Simulation summary

GaAsCl₈ in F4̄3m, No. 216 was studied in r2SCAN+D4, where its density ρ equals 2.44 g/cm3 and its energy above the lowest-energy combination of other phases equals 27 meV atom⁻¹.
Within r²SCAN, AlGeSe in R3̄m, No. 166 is found to have a net spin moment of 0.00 μB/atom.
lutetium oxide chloride in P4/nmm, No. 129 was studied in r²SCAN, where its high-frequency dielectric constant equals 4.12.
Within r2SCAN+rVV10, YZn₆Ga₂ in P4/mmm, No. 123 is found to have a density ρ of 7.13 g/cm3, an energy above the lowest-energy combination of other phases of 48 meV atom⁻¹, an atomisation energy per atom of 2.53 eV per atom and a density of states at the Fermi energy of 0.22 per eV per atom.